We ran PBEsol on r²SCAN+rVV10 geometries on a free-standing (001) slab of monoclinic (P21/c) ZrO2 with 6 cation layers (2×1 cell, bare, 1 Y_Zr + 1 H_i per 54 Å² cell, dopants in the second cation layer) (remark: the same calculation in r2SCAN+rVV10 missed its lab check) and found that its segregation energy from the film's middle (negative if favorable) is -0.664 eV per Y.